Computed values

compound  space group  case  theory  remark  result
D03 AlFe3  -  Ag incorporated on the Al sublattice, 12.5% Ag doping  HSE06  -  density of states within about 0.4 eV of the Fermi level 0.376 states/eV per atom; spin polarisation near the Fermi level -34.45 %; net spin moment of the cell 64.75 μB; largest spin moment on one atom 2.971 μB
CaLiN  No. 131  neutral H interstitial, 24-atom cell, chemical potentials of the pure elements  r2SCAN  -  formation energy 0.69 eV
MoHf2SnS8  No. 12  neutral S vacancy (next to 2 Hf and 1 Mo), supercell size: 24 atoms  HSE06  -  density of states within about 0.4 eV of the Fermi level 0.250 states/eV per atom
In4PAs2Sb  No. 1  neutral In vacancy (next to 2 As and 2 Sb), 32-atom cell, chemical potentials of the pure elements  mBEEF  doubtful: it includes the strain energy of another functional's geometry  formation energy 2.71 eV
Sc3YSi6Ge6  No. 8  -  PET-OMat-S (machine-learned potential)  -  volume 18.4 Å³/atom
NbBe12  No. 139  -  HSE06  -  density of states within about 0.4 eV of the Fermi level 0.157 states/eV per atom
TaBiO4  No. 30  neutral Ta vacancy, 24-atom cell, chemical potentials of the pure elements  SCAN  doubtful: it includes the strain energy of another functional's geometry  formation energy 15.49 eV
LaPtAlSi2  I4mm  -  r2SCAN  -  lattice constant a 4.379 Å; lattice constant c 9.943 Å; density 7.265 g/cm³; mean distance to the nearest neighbour 2.609 Å; shortest distance between two atoms 2.439 Å
NbGe2  P3212  Pt substituting for Ge, 1 in 18  r2SCAN  -  lattice constant a 4.972 Å; lattice constant c 6.822 Å; mean distance from the doped site to its 10 nearest neighbours 2.767 Å; change in volume per atom 0.461 %
YPt2Sn  P63/mmc  (10-10) surface, 3.9 Å film  r2SCAN+rVV10+SOC  -  work function 3.89 eV
Sc3C(11-20) slab  No. 166  d_slab = 4.9 Å  r2SCAN  -  calculated band gap 0.00 eV
AgCaO2  No. 12  -  r2SCAN  -  shear modulus (Hill average) 47.96 GPa; Young's modulus (Hill average) 125.1 GPa; Poisson's ratio (Hill average) 0.304; longitudinal speed of sound in a polycrystal 5.536 km/s; transverse speed of sound in a polycrystal 2.937 km/s; elastic Debye temperature 411.1 K
GaPt3Fe(100) slab  No. 15  d_slab = 6.5 Å  HISS  -  work function 5.06 eV
Cd2Hg2SeTe3  P-4m2  -  LDA  -  elastic constant C33 58.39 GPa; elastic constant C44 21.11 GPa; Poisson's ratio (Hill average) 0.361
ordered K1.5Na0.5O  No. 164  -  HSE06  -  volume 27.5 Å³/atom
AlWTaTi  No. 99  -  r2SCAN  -  lattice constant a 3.281 Å; lattice constant c 6.102 Å; density 11.12 g/cm³; mean distance to the nearest neighbour 2.758 Å; shortest distance between two atoms 2.744 Å